{"formula": "Sc2Mg3SiO8", "sg": "Cm, no. 8", "xc": "HSE06+BSE", "binding energy of the lowest direct exciton [eV]": 0.512, "energy of the lowest bright exciton [eV]": 5.192, "refractive index at 589 nm with excitons": 1.906}